Within r2SCAN+rVV10, avogadrite (potassium fluoroborate) is found to have an ε$_{s}$ of 4.9.

AuNaSe in Cmcm, No. 63 was studied in r2SCAN+rVV10, where its ε$_{s}$ equals 17.1.

Within r2SCAN+rVV10, SnHg$_{2}$Br$_{6}$ in C2/m, No. 12 is found to have an ε$_{s}$ of 43.3.

Rb2PdTe2 in Immm was studied in r2SCAN+rVV10, where its ε$_{s}$ equals 9.2.

V$_{3}$Sc$_{2}$K$_{3}$O$_{12}$ in C2/c, No. 15 was studied in DFT-r2SCAN, where its ε$_{s}$ equals 11.3.

KBP$_{2}$O$_{7}$ in P$\bar{1}$, No. 2 was studied in r2SCAN+rVV10, where its ε$_{s}$ equals 4.2.

Within DFT-r2SCAN, TiHfBa$_{2}$O$_{6}$ in P4mm, No. 99 is found to have an ε$_{s}$ of 45.4. When BaHf0.5Ti0.5O3 (alloy, amorphous) is measured, the static permittivity is 18 (film, at 100 kHz, as deposited at 400 C, approximate, capacitance-voltage).

Within r2SCAN+rVV10, TlLaSnCl6 in P3 is found to have an ε$_{s}$ of 18.9.